Computed values

crystal & symmetry & case & method & remark & defect formation energy at the valence band maximum (q = +1) [eV] & defect formation energy at the valence band maximum (q = 0) [eV] & defect formation energy at the valence band maximum (q = -1) [eV] \\
\hline
Janus SnSeS & P3m1 & Tb on Sn's site, in the growth that favours it most & r2SCAN+rVV10 with HSE06 band edges & further charges may be stable & 1.93 & 1.55 & 2.19 \\